DFT-PBEsol predicts that SnMg5Se4Te2 in P3m1 has a computed min. direct gap of 1.468 eV.
HSE06+D3 predicts that GeS2 in P42/nmc (at 2 gigapascals) has a computed min. direct gap of 2.616 eV and a hole effective mass (harmonic mean over directions) of 1.101 m0.
DFT-PBEsol gives AuCuF6 in R-3 (remark: doubtful: the gap is so narrow that the bands may be crossed or inverted) a computed min. direct gap of 0.329 eV.
hybrid DFT (HSE06) predicts that BaCu2O4 in I41/a has a computed min. direct gap of 2.183 eV.
GLLB-SC gives chalcopyrite CuGaTe2 in I-42d (+3% uniaxial strain along [100]) a computed min. direct gap of 0.855 eV. In experiments on unstrained CuGaTe2 (chalcopyrite, I-42d), the band gap is 1.23 eV.
AM05 gives BaAgAlF6 in P312 (at 3 gigapascals) a computed min. direct gap of 3.241 eV.
BEEF-vdW gives C10H8BCl2N2 in P-1 (remark: doubtful: the gap is so narrow that the bands may be crossed or inverted) a computed min. direct gap of 0.140 eV.
HSE06+D3 predicts that C2Cl4N3P in Cmcm (at 0.5 gigapascals) has a computed min. direct gap of 4.907 eV and a hole effective mass (harmonic mean over directions) of 1.676 m0.
HISS predicts that C14H14N4O6 in P-1 (uniaxial strain ε = +3% along [100]) has a computed min. direct gap of 4.347 eV.
sX-LDA predicts that SbInO3 in Pnma has a computed min. direct gap of 2.816 eV and a median of the optical transition energies of 7.170 eV.
SCAN predicts that Ga5AlP5As in P3m1 has a computed min. direct gap of 1.391 eV.
DFT (LDA) gives cubic K2SnCl6 in Fm-3m a computed min. direct gap of 1.923 eV.
PBE0 predicts that LiAgIn2Se4 in I-4 ((100) plane strained biaxially by -1%) has a computed min. direct gap of 2.436 eV.
PBE0 gives NaCu2VSe4 in P-42m a computed min. direct gap of 2.607 eV.
DFT-PBEsol gives Tl2BaCd2Se4 in C2/m (in the unit cell of Cs2BaCd2Se4) a computed min. direct gap of 1.574 eV.
vdW-DF3-opt1 gives CH4As2O in P-421m (at 3 gigapascals) a computed min. direct gap of 1.117 eV.
hybrid DFT (HSE06) gives 3R-ScAgO2 a computed min. direct gap of 4.192 eV.
rev-vdW-DF2 predicts that Ta2Se5 in Pmmn ((001) plane strained biaxially by -1%) has a computed min. direct gap of 0.692 eV.
hybrid DFT (HSE06) gives Si3Ge7 in I-4m2 (+2.4% [100] uniaxial strain, lateral dimensions fixed) a computed min. direct gap of 0.787 eV, an elastic strain energy of 5.786 meV atom⁻¹ and a uniaxial tensile stress (negative in compression) of 3.651 GPa.
PBE0-1/3 predicts that Bi3SbTe6 in R-3m (at 6 gigapascals) has a computed min. direct gap of 1.202 eV.
hybrid DFT (HSE06) gives InGaB2As4 in Cm (at 2.5 gigapascals) a computed min. direct gap of 0.928 eV and a median of the optical transition energies of 4.934 eV.
non-SCC DFTB+LJ (tight binding) predicts that C52H62Si2 in P-1 (at 3 gigapascals) has a computed min. direct gap of 0.676 eV.
TM gives Ga3Al5P7As in R3m (under biaxial strain of +1.5% in the (0001) plane, other dimensions fixed) a computed min. direct gap of 1.770 eV.
rSCAN predicts that Zn2Ge2Sb3P in C2 has a computed min. direct gap of 0.412 eV.
BEEF-vdW predicts that LuGaO3 in Pm-3m has a computed min. direct gap of 3.891 eV.
r2SCAN+D3(BJ)-ATM predicts that 4H-GeC (-4.5% [0001] uniaxial strain, lateral dimensions fixed) has a computed min. direct gap of 3.020 eV.
HLE16 predicts that CCl2F3I in Cmce (+1.2% uniaxial strain along [001]) has a computed min. direct gap of 2.260 eV.
r2SCANh gives In5Ga3S8 in Pm a computed min. direct gap of 2.391 eV.
hybrid DFT (HSE06) gives Zn3HgS3Se in Amm2 a computed min. direct gap of 2.001 eV and a hole effective mass (harmonic mean over directions) of 0.353 m0.
HSE06@PBE predicts that cubic perovskite KZnF3 ((110) plane strained biaxially by -1.2%) has a computed min. direct gap of 7.897 eV.
DFT (r2SCAN) gives In5Ga3P4As4 in Cm (under biaxial strain of +1.5% in the (010) plane, other dimensions fixed) a computed min. direct gap of 0.430 eV.
GW (G0W0 from HSE06) predicts that SnBr4 in C2/c (at 8 GPa) has a computed min. direct gap of 4.179 eV.